| crystal | space group | method | remark | enthalpy of formation [eV/atom] |
|---|---|---|---|---|
| Al2In | Pmmn, no. 59 | mBEEF | - | 0.13 |
| YCu2Ga2 | I4/mmm, no. 139 | HSE | - | -0.45 |
| LuIn2S4 | Imma, no. 74 | SG4 | - | -0.95 |
| Zn5Cu4 | I4/mmm, no. 139 | GGA-PBEsol | - | -0.08 |
| ordered Mg0.5Zn0.5BeSe2 | I-4, no. 82 | r²SCAN | - | -1.02 |
| In4Bi | P-3m1, no. 164 | OFR2 | - | 0.04 |
| TiNbMoZn | P4mm, no. 99 | r²SCAN | - | -0.16 |
| ordered YTiSn0.75Ge0.25 | I4mm, no. 107 | GGA-PBEsol | - | -0.62 |
| ordered AgCdI1.5Cl1.5 | Cm, no. 8 | r²SCAN | - | -0.84 |
| BaCu2InSn | I-4m2, no. 119 | PET-MAD-S 1.6 (machine-learned potential) | - | -0.27 |
| ordered Ga1.5Al0.5PBi | P3m1, no. 156 | r²SCAN | - | -0.17 |
| NbSiC2 | R3m, no. 160 | PET-OMAD-S (machine-learned potential) | - | 0.11 |
| Cu3AlNi2 | P3m1 | r2SCAN+rVV10 | - | -0.03 |
| SrNiCuGa | R3m, no. 160 | GGA-PBEsol | - | -0.30 |
| AlNb2B6 | P6/mmm, no. 191 | PET-OMat-S (machine-learned potential) | - | -0.43 |
| 2H-silver aluminate | - | r²SCAN | - | -2.23 |
| SnHf3CGe3 | P3m1 | WC | doubtful: it includes the strain energy of another functional's geometry | 0.54 |
| Ga3As2Sb | P3m1, no. 156 | r2SCAN-L | - | -0.32 |
| NiCu5 | P2/m, no. 10 | BEEF-vdW | doubtful: it includes the strain energy of another functional's geometry | 0.03 |
| ScZn2SbO6 | R3, no. 146 | GGA-PBEsol | - | -2.01 |
| K4H2O2BrCl | Pm, no. 6 | r2SCAN+D3(BJ)-ATM | doubtful: it includes the strain energy of another functional's geometry | -1.77 |
| PdIn2 | P4/mmm | RPA@r2SCAN | - | -0.42 |
| Ru2Pt | P-62m | MACE-MPA-0 (machine-learned potential) | - | 0.05 |
| TiRu3C2N2 | I4/mmm | PET-MAD-S 1.6 (machine-learned potential) | - | 0.15 |
| ZrSn2S3Se3 | P3m1, no. 156 | optB88-vdW | - | -0.80 |
| CdSnGeO5 | C2/c, no. 15 | r²SCAN | - | -1.73 |
| Ir4BiSb3P4 | P1 | r²SCAN | - | -0.58 |
| Nb6WPt | I4/mmm, no. 139 | MACE-MPA-0 (machine-learned potential) | - | -0.16 |
| AlNiCu2 | Pmm2, no. 25 | HSE | doubtful: it includes the strain energy of another functional's geometry | -0.25 |
| CaCdSe2 | R-3m | GGA-PBEsol | - | -1.23 |
| YPdZnGe2 | I-4m2, no. 119 | PBEsol+SOC | doubtful: it includes the strain energy of another functional's geometry | -0.70 |
| La4Te2Se2H3F | Cm, no. 8 | LDA | doubtful: it includes the strain energy of another functional's geometry | -1.86 |